DFT results

When Y6MoO12 (space group R-3) is calculated with DFT-r2SCAN, the formation energy is -3.56 eV per atom.
We ran r2SCAN+U on Bi3FeO7 (space group P21) and found that its formation energy is -1.30 eV per atom.
We ran r2SCAN+U on CaFeF5 (space group P21/c) and found that its formation energy is -3.32 eV per atom.
We ran DFT-HSE06 on VMo2O6 (space group P42/mnm) and found that its formation energy is -2.12 eV per atom.
When TiMn (space group Pm-3m) is calculated with DFT-r2SCAN, the formation energy is -0.12 eV per atom.
We ran DFT-r2SCAN on D022 TiAl3 and found that its formation energy is -0.43 eV per atom. In the lab, it shows a formation enthalpy of -146.4 kJ/mol (DO22, 298 K).
When V2RuPt (space group Cmmm) is calculated with DFT-r2SCAN, the formation energy is -0.46 eV per atom.
We ran DFT-r2SCAN on HfWO4 (space group P2/c) and found that its formation energy is -2.74 eV per atom.
We ran DFT-HSE06 on orthorhombic CaHfO3 (space group Pnma) and found that its formation energy is -3.46 eV per atom. As measured, CaHfO3 (Pnma) has a formation enthalpy of -433 kcal/mol (298 K).
When OsSi2 (space group Cmce) is calculated with DFT-r2SCAN, the formation energy is -0.48 eV per atom. In experiments on it, the formation enthalpy is -24.6 kcal/mol (298 K).
We ran r2SCAN+rVV10 on Er4RhTe3 (space group P2/c) and found that its formation energy is -1.37 eV per atom.
We ran DFT-r2SCAN on W3Mo (space group Fm-3m) and found that its formation energy is -0.01 eV per atom.